| Compound | Symmetry | Case | Theory | Remark | Result |
|---|---|---|---|---|---|
| InGaZnO$_4$ in a low-density amorphous state at 5.24 g/cm³ | - | O atom (bonded to 2 In and 2 Zn; 3.78 Å from the defect) at interstitial H (charge +1; as a hydroxyl; nearest metals Ga at 2.4 Å, In at 2.6 Å, Zn at 3.2 Å, Zn at 3.4 Å and Ga at 3.8 Å) | r²SCAN | not checked against measurements; a learned potential made the glass; the structure isn't a minimum in HSE06; without the cell's charged background, about 0.2 eV higher per unit of positive charge; with the core hole its sign may differ | initial-state O 1s binding-energy shift (relative to its element's mean in the defect-free film) -0.27 eV; initial-state O 1s binding-energy shift (relative to the same atom without the defect) -0.06 eV |
| wurtzite GaN | P63mc | As on Ga's site, charge +1, spin 1/2, about C3v symmetry, nucleus: Ga with 4 N at 1.93 to 1.99 Å, 5.17 Å from the atom with the most spin, mean of 3 alike | r2SCAN on HSE06 geometries | this charge is never the stable one; the isotropic part lacks core polarization; in a test radical the isotropic part was over 25% off the all-electron value | isotropic ⁶⁹Ga hyperfine coupling a 35.8 MHz; axial ⁶⁹Ga hyperfine coupling b (A∥ = a + 2b) 3.67 MHz |
| In$_2$O$_3$ (amorphous) | - | O atom (bonded to 3 In; 3.75 Å from the defect) at an O vacancy (charge 0; the missing O was bonded to 4 In; nearest metals In at 1.8 Å, In at 2.2 Å, In at 2.9 Å, In at 3.0 Å and In at 3.1 Å) | r²SCAN | such values missed their lab check; a learned potential made the glass; it may ionize in a larger cell; includes a lasting rearrangement of the glass | quadrupole coupling C_Q of ¹⁷O 4.80 MHz; field-gradient asymmetry η 0.25 |
| OH/NH-terminated β-Si$_3$N$_4$(0001) (6.0 and 6.0 nm⁻², respectively) | - | ordered monolayer of the aminosilane C15H35NSi (O-H* + R-SiMe2(NMe2) → O-SiMe2R* + HNMe2, R = undecyl), 2 molecules/nm², 1 per cell | BEEF-vdW on rev-vdW-DF2 geometries | not checked against measurements | reaction energy per molecule (from the uncoated surface and the gas, negative if favourable) -1.53 eV |
| the reaction NO* → N* + O* on Ir(111) precovered with 9.7 O per nm² | - | 1.03 nm² cell | RPBE//rev-vdW-DF2 | not checked against measurements; the layer rearranges into a higher form than its reference, and a lower one may exist; the search may have missed a lower arrangement of the layer | reaction energy (each species adsorbed separately) 1.37 eV |
| gaseous WI2 | - | - | ωB97M-V//PBE0-D3(BJ) | - | ground-state spin multiplicity 5 |
| gas-phase dissociation CuCp(SMe2) → Cu(SMe2) + Cp | - | - | r2SCAN-D4//ωB97X-D3(BJ) | not checked against measurements | bond dissociation energy at 0 K 3.39 eV |
| 4H-silicon carbide | - | vacant carbon site adjacent to an oxygen-for-carbon substitution, 4H polytype, charge 0, on the C site with 4 Si at 1.89 Å and the C site with 4 Si at 1.88 to 1.90 Å, atom: O with 3 Si at 1.84 to 1.85 Å, part of the defect | r²SCAN | the vacancy's electrons may be shared out unevenly | Bader charge of O (ground state) -1.68 e |
| monoclinic hafnium oxide | - | ruthenium-for-hafnium substitution, μ$_{tot}$(q = -2) = 0 μB, μ$_{tot}$(q = -3) = 1 μB | DD-r2SCAN | one charge is never the lowest (negative U) | transition level above valence band (-2/-3) 5.76 eV; transition level below conduction band (-2/-3) 0.82 eV |
| freestanding (010)-oriented Hf$_{0.5}$Zr$_{0.5}$O$_2$ thin film 4 cation layers thick, cut from the ferroelectric orthorhombic Pca2_1 phase | - | polarization along the c axis, alternating Hf/Zr layers, coverage of 2 H$_2$O per 27 Å² on each surface | one-shot HSE06 on r2SCAN+rVV10 orbitals and geometries | not checked against measurements | energy relative to the bulk monoclinic (P21/c) phase and free H2O at 0 K 55.1 meV per cation; energy of the crystal that it was cut from relative to the bulk monoclinic (P21/c) phase 66.1 meV per cation |
| CCHCHCCHCC(ads) → CHCCHCC(ads) + CHC(ads) on Mo(110) | - | - | optB88-vdW//rev-vdW-DF2 | not checked against measurements | reaction energy (each species adsorbed separately) -0.53 eV |
| gaseous CMe | - | name: methylcarbon | ωB97X-D3(BJ) | - | zero-point energy 0.968 eV; lowest harmonic wavenumber 518 cm-1; highest harmonic wavenumber 3069 cm-1 |
| *CHC(C)OH → *CHC(C)O + *H over Cu(111) | - | - | harmonic transition-state theory on rev-vdW-DF2 | this method missed its lab check on barriers | log10 of the forward rate constant in s⁻¹ (200 °C) -2.2; log10 of the forward rate constant in s⁻¹ (300 °C) 0.6; log10 of the forward rate constant in s⁻¹ (400 °C) 2.5; log10 of the backward rate constant in s⁻¹ (300 °C, per site at unit coverages) 5.5 |
| amorphous Ta2O5 with 4.7 OH per nm² | - | reaction [C5H7O2]* + Hf(NMe2)4 → NMe2* + [C5H7O2]Hf(NMe2)3* (Hf(NMe2)4 = tetrakis(dimethylamido)hafnium) at a full inhibitor layer of acetylacetone (enol) (bound by Hacac + OH* → C5H7O2* + H2O; 3.1 per nm²), less one molecule per cell,, 1.27 nm² cell, gas at 10 Pa | transition-state theory on HSE06-D3(BJ)//r2SCAN+rVV10 | not checked against measurements; from a constrained structure, not a true saddle; one patch of a glass that a learned potential made; other bonds change too; the product can fall back, so it assumes a further step that takes 1 s; the slab has a lower form; with estimated vibrations | log10 of the net rate per site in s⁻¹, ignoring competing reactions (150 °C) 0.7; log10 of the net rate per site in s⁻¹, ignoring competing reactions (250 °C) -2.9; log10 of the net rate per site in s⁻¹, ignoring competing reactions (350 °C) -5.6 |
| hydroxylated β-Ga$_2$O$_3$(010) (5.8 terminal OH/nm², 5.8 bridging OH/nm²) | - | surface O atom (bonded to 2 Ga, and to Ga of the adsorbate; 1.7 Å below the adsorbate-free surface's top heavy atom; one of 2 alike) beside the adsorbed product of the step (O)2GaEt* + H2O → (O)2Ga(OH)* + C2H6 (earlier: GaEt3 binds at O-H and loses Et as C2H6, then the grafted group loses Et as C2H6 to another O-H), surface concentration Γ = 0.73 nm⁻² | r2SCAN+rVV10 | the product may have lower forms | shortest bond length O-Ga 1.85 Å; longest bond length O-Ga 1.92 Å; bond length O-Ga (to the adsorbate) 1.94 Å |
| dangling bond on an N atom bonded to two Si, near the Si$_3$N$_4$–Si(001) interface | - | 1.6 Å into the amorphous Si3N4 from interface 1, total charge 0, reaction: N-H + H′2 → N-H′ + HH′ | r2SCAN+rVV10 | one path at one site in one model; more than one step, with one saddle converged; not checked against measurements | energy of the transition state relative to the neutral passivated site alone and H2 in the gas 2.72 eV |
| gas-phase ion-pair formation e⁻ + SiH2(iPr) → SiH(iPr)⁺ + H⁻ + e⁻ | - | - | PBE0-D3(BJ)//ωB97X-D3(BJ) | not checked against measurements | thermochemical threshold energy at 0 K 10.04 eV |
| gas-phase dissociative ionization e⁻ + YCl3(OMe2) → YCl3⁺ + Me2O + 2 e⁻ | - | - | ωB97M-V//ωB97X-D3(BJ) | not checked against measurements | thermochemical threshold energy at 0 K 12.03 eV |
| rutile TiO2 with 1 Mg for Ti and 1 O vacancy in 8 formula units | - | lowest arrangement found, (101) film clamped to the lattice of MoO2, space group P1, the ideal rutile cell's axes | GGA-PBEsol | the same calculation in PBEsol on the r2SCAN+rVV10 structure missed its lab check; for one orientation of the dopants | optical permittivity along a 5.57; optical permittivity along b 5.66; optical permittivity along c 6.63 |
| α-cristobalite SiO2(101) with 4.9 single silanols per nm² | - | F atom (in a molecule with no bond to the surface; bonded to C; one of 3 alike) of intact adsorbed CF3COOH, coverage 0.61 per nm² | r2SCAN+rVV10 | - | bond length F-C 1.33 Å; height above the adsorbate-free surface's top heavy atom 2.1 Å |
| a rearranged form of amorphous Al2O3 with OH, after replacing 1.8 OH per nm² by Br | - | 1.11 nm² cell | HSE06//r2SCAN+rVV10 | a rebuilt layer, which a real surface needn't reach; one patch of a glass that a learned potential made | shift of the vacuum level from the unmodified surface (against the potential deep in the slab) 1.46 eV |
| gaseous Si(nPr)Cl2 | - | name: dichloro(propyl)silicon | binary-encounter-Bethe (BEB) theory on Hartree-Fock orbitals with an ωB97M-V threshold | not checked against measurements | electron-impact ionization rate coefficient (Maxwellian electrons, kT = 2 eV) 4.1e-16 m³/s; electron-impact ionization rate coefficient (Maxwellian electrons, kT = 3 eV) 3.2e-15 m³/s; electron-impact ionization rate coefficient (Maxwellian electrons, kT = 5 eV) 2.1e-14 m³/s; electron-impact ionization rate coefficient (Maxwellian electrons, kT = 10 eV) 1.1e-13 m³/s |
| C | Fd-3m | interstitial Fe, charge +1, 1 unpaired electron, no free-carrier scattering, 1e20 defects/cm³ | HSE06 (partly with r2SCAN force constants) + T-matrix and Boltzmann transport | the same calculation in r2SCAN missed its lab check on dopants that give free carriers; leaves out scattering by the defect's spin or reorientation; from a small supercell, whose images affect the defect strongly | lattice thermal conductivity at 200 K 638 W/(m K); lattice thermal conductivity at 400 K 342 W/(m K); lattice thermal conductivity at 600 K 316 W/(m K) |
| Rh2Si | Pnma | r2SCAN structure, axes b < a < c | LAK + Boltzmann transport with a constant mean free path | the same calculation in r2SCAN missed its lab check | apparent carrier density from the size of the mean Hall coefficient at 295 K 3.55 ×10²² cm⁻³; Hall mobility at 295 K per nm of mean free path 1.24 cm²/(V s) |